Computed values

Calculations on CsYCdSe3 (No. 63) with r²SCAN yield a density of 4.92 g cm⁻³, a ΔE vs. competing phases of -8 meV/atom and a cohesive energy of 3.86 eV per atom. In the lab, it shows a density of 5.114 g/cm³ (orthorhombic, 153 K, calculated from X-ray cell). Calculations on rock-salt thallous bromide with rev-vdW-DF2 yield a density of 6.42 g cm⁻³ and a ΔE vs. competing phases of -167 meV/atom. As measured, TlBr (CsCl type, Pm-3m) has a density of 7.56 g/cm³.